Task: estimate the r2SCAN+rVV10 result for a single Zr adatom at a close-packed step of Au(100) (remark: this method missed its lab check on metal adatoms; one such structure, met by chance).
Answer: E$_{ads}$ relative to the isolated atom, incorporated or surface-restructured configuration -6.990 eV